Calculated properties

compound	symmetry	case	theory	magnetization M [μ_B/atom]
FeSrO2	P4/mmm	+2.4% biaxial strain in the (001) plane, other dimensions held	WC	0.8
Sr2FeNbO6	P4/mmm	-	HSE03	0.5